DFT results

compound; space group; system; theory; remark; result
sinoite (Si2N2O); -; (H_i + C_N) complex, charge -1, spin 1/2, about C1 symmetry, nucleus: H with 1 C at 1.76 Å and 1 Si at 1.80 Å, part of the defect and with the most spin; PBEsol on HSE06 geometries; this charge is never the stable one; "isotropic hyperfine constant a of the ¹H nucleus 533 MHz; electron–nuclear dipolar coupling A_dip of ¹H (A∥ = A_iso + 2A_dip) 11.6 MHz; Voronoi atomic spin population ρ 0.349 electrons"
alpha-quartz SiO2; No. 154; (H_i + F_O) complex, charge -1, spin 1/2, about C1 symmetry, nucleus: H with 2 Si at 1.63 to 1.82 Å, part of the defect, 1.82 Å from the atom with the most spin; HSE06; this charge is never the stable one; "isotropic hyperfine constant a of the ¹H nucleus 401 MHz; electron–nuclear dipolar coupling A_dip of ¹H (A∥ = A_iso + 2A_dip) 3.08 MHz; Voronoi atomic spin population ρ 0.238 electrons; local s-channel spin population (PAW-sphere projection) 0.103 electrons"
beta-Si3N4; P63/m; P on Si's site next to interstitial H, charge -1, spin 1/2, about C1 symmetry, nucleus: H with 1 N at 1.02 Å, part of the defect, 2.65 Å from the atom with the most spin; r2SCAN on HSE06 geometries; this charge is never the stable one; "isotropic hyperfine constant a of the ¹H nucleus 0.13 MHz; electron–nuclear dipolar coupling A_dip of ¹H (A∥ = A_iso + 2A_dip) 2.17 MHz; Voronoi atomic spin population ρ 0.002 electrons"
rutile TiO2; No. 136; H_i, charge 0, spin 1/2, about C1 symmetry, nucleus: H with 1 O at 0.98 Å and 1 Ti at 2.39 Å, part of the defect, 2.5 Å from the atom with the most spin; DD-PBE0 on HSE06 geometries; -; "isotropic hyperfine constant a of the ¹H nucleus -0.02 MHz; electron–nuclear dipolar coupling A_dip of ¹H (A∥ = A_iso + 2A_dip) 3.10 MHz; Voronoi atomic spin population ρ 0.002 electrons"
alpha-Al2O3; No. 167; (H_i + H_i) complex, charge -1, spin 1/2, about C1 symmetry, nucleus: H with 2 Al at 1.91 to 1.94 Å and 6 O at 2.01 to 2.05 Å, part of the defect and with the most spin; PBEsol on HSE06 geometries; this charge is never the stable one; "isotropic hyperfine constant a of the ¹H nucleus 1270 MHz; electron–nuclear dipolar coupling A_dip of ¹H (A∥ = A_iso + 2A_dip) 8.19 MHz; Voronoi atomic spin population ρ 0.607 electrons"
InGaZnO4; No. 10; (H_i + Vac_Zn) complex, Ga and Zn ordered in rows, charge 0, spin 1/2, about C1 symmetry, nucleus: H with 1 O at 0.98 Å, part of the defect, 2.29 Å from the atom with the most spin; r2SCAN on HSE06 geometries; this charge is never the stable one; "isotropic hyperfine constant a of the ¹H nucleus 0.25 MHz; electron–nuclear dipolar coupling A_dip of ¹H (A∥ = A_iso + 2A_dip) 4.50 MHz; Voronoi atomic spin population ρ -0.002 electrons"
4H-SiC; P63mc; Si on C's site next to interstitial H, 4H polytype, charge 0, spin 1/2, on the hexagonal site of C, about Cs symmetry, nucleus: H with 2 Si at 1.66 to 1.84 Å, part of the defect and with the most spin; PBEsol on HSE06 geometries; this charge is never the stable one; "isotropic hyperfine constant a of the ¹H nucleus 404 MHz; electron–nuclear dipolar coupling A_dip of ¹H (A∥ = A_iso + 2A_dip) 3.11 MHz; Voronoi atomic spin population ρ 0.225 electrons"
zinc-blende SiGe; -; (H_i + P_Si) complex, an ordered alloy, charge +1, spin 1/2, about C3v symmetry, nucleus: H with 1 P at 1.50 Å and 1 Ge at 1.85 Å, part of the defect, 1.85 Å from the atom with the most spin; r2SCAN on HSE06 geometries; "this charge is never the stable one; rough, as it's sensitive to the k-mesh"; "isotropic hyperfine constant a of the ¹H nucleus -49.9 MHz; electron–nuclear dipolar coupling A_dip of ¹H (A∥ = A_iso + 2A_dip) 19.0 MHz"
baddeleyite-type HfO2; -; (H_i + F_O) complex, charge -1, spin 1/2, on the O site with 3 Hf at a mean 2.08 Å, about C1 symmetry, nucleus: H with 2 Hf at 2.00 to 2.05 Å, 1 F at 2.14 Å and 3 O at 2.20 to 2.25 Å, part of the defect, 3.11 Å from the atom with the most spin; r2SCAN on HSE06 geometries; this charge is never the stable one; "isotropic hyperfine constant a of the ¹H nucleus -0.35 MHz; electron–nuclear dipolar coupling A_dip of ¹H (A∥ = A_iso + 2A_dip) 0.88 MHz; Voronoi atomic spin population ρ 0.001 electrons"
Si; -; (H_i + Au_Si) complex, charge +1, spin 1/2, about C1 symmetry, nucleus: H with 1 Si at 1.65 Å and 1 Au at 1.73 Å, part of the defect, 2.83 Å from the atom with the most spin; DD-PBE0 on HSE06 geometries; -; "isotropic hyperfine constant a of the ¹H nucleus -11.6 MHz; electron–nuclear dipolar coupling A_dip of ¹H (A∥ = A_iso + 2A_dip) 2.35 MHz; Voronoi atomic spin population ρ 0.025 electrons"
bixbyite In2O3; Ia-3; interstitial H next to interstitial O, charge 0, spin 1/2, about C1 symmetry, nucleus: H with 1 O at 0.98 Å, part of the defect, 3.44 Å from the atom with the most spin; HSE06; this charge is never the stable one; "isotropic hyperfine constant a of the ¹H nucleus 0.72 MHz; electron–nuclear dipolar coupling A_dip of ¹H (A∥ = A_iso + 2A_dip) 1.75 MHz; Voronoi atomic spin population ρ 0.001 electrons"
hexagonal BN; -; (H_i + Vac_N) complex, at the measured lattice, charge +1, spin 1/2, about Cs symmetry, nucleus: H with 1 B at 1.22 Å, part of the defect, 2.07 Å from the atom with the most spin; r2SCAN on HSE06 geometries; this charge is never the stable one; "isotropic hyperfine constant a of the ¹H nucleus 173 MHz; electron–nuclear dipolar coupling A_dip of ¹H (A∥ = A_iso + 2A_dip) 13.7 MHz; Voronoi atomic spin population ρ 0.123 electrons"